First-principles data

alpha-GeSe, substitutional Pb impurity at the Ge site, with the pure elements as reservoirs | rev-vdW-DF2 with HSE06 band edges (remark: not checked against measurements) | formation energy with Fermi level in mid gap -0.34 eV | most stable charge with Fermi level in mid gap 0.00 e
MgAl2O4 spinel (Fd-3m), interstitial Zn, with the pure elements as reservoirs | r2SCAN with HSE06 band edges (remark: a lower state may be missing; not checked against measurements) | formation energy with Fermi level in mid gap 3.79 eV | most stable charge with Fermi level in mid gap 2 e
WO3 (P21/c, monoclinic), substitutional Re impurity at the W site, with the pure elements as reservoirs | rev-vdW-DF2 with HSE06 band edges (remark: not checked against measurements) | formation energy with Fermi level in mid gap 1.53 eV | most stable charge with Fermi level in mid gap 1 e
ZrSiO4 (I41/amd, tetragonal), C interstitial, with the pure elements as reservoirs | r2SCAN with HSE06 band edges (remark: a lower state may be missing; not checked against measurements) | formation energy with Fermi level in mid gap 6.75 eV | most stable charge with Fermi level in mid gap 0.00 e
luzonite Ga0.75Al0.25As (P-43m, cubic), C interstitial, an ordered alloy, with the pure elements as reservoirs | rev-vdW-DF2 with HSE06 band edges (remark: a lower state may be missing; not checked against measurements) | formation energy with Fermi level in mid gap 4.64 eV | most stable charge with Fermi level in mid gap 0.00 e
InAlP2 (P-4m2), interstitial Mo, with the pure elements as reservoirs | HSE06 (remark: a lower state may be missing; a hybrid suits this metal reservoir poorly; not checked against measurements) | formation energy with Fermi level in mid gap 3.37 eV | most stable charge with Fermi level in mid gap 1 e | formation energy with Fermi level at valence band top (charge +3) 1.55 eV | formation energy with Fermi level at valence band top (charge +2) 1.61 eV | formation energy with Fermi level at valence band top (charge +1) 2.24 eV | formation energy with Fermi level at valence band top (charge 0) 3.43 eV
ordered Hf0.5Zr0.5O2 (P-1, triclinic), substitutional Ag impurity at the Hf site, an ordered alloy, with the pure elements as reservoirs | rev-vdW-DF2 with HSE06 band edges (remark: not checked against measurements) | formation energy with Fermi level in mid gap 10.86 eV | most stable charge with Fermi level in mid gap -2 e
ordered Ga0.75Al0.25P (P-43m, cubic), substitutional Ti impurity at the Al site, an ordered alloy, with the pure elements as reservoirs | HSE06 (remark: a hybrid suits this metal reservoir poorly; not checked against measurements) | formation energy with Fermi level in mid gap 0.74 eV | most stable charge with Fermi level in mid gap 0.00 e | formation energy with Fermi level at valence band top (charge +1) 0.03 eV | formation energy with Fermi level at valence band top (charge 0) 0.74 eV | formation energy with Fermi level at valence band top (charge -1) 2.40 eV